Calculated properties

lithium lutetium chloride (LiLuCl₄) in P2/c; r2SCAN+rVV10; electron mass (at 3° from c) 0.90 m_e; electron mass (along b) 2.0 m_e; electron mass (at 3° from the normal to the bc plane) 3.6 m_e
lithium thallium strontium bromide (LiTlSrBr₄) in P2₁/m; r2SCAN+rVV10; electrons per atom (filled shells, Tl 6s) 2.0; band centre from the valence band top (filled shells, Tl 6s) -3.14 eV; electrons per atom (filled shells, Tl 6p) 0.8; electrons per atom (filled shells, Br 4p) 5.7; band centre from the valence band top (filled shells, Br 4p) -1.27 eV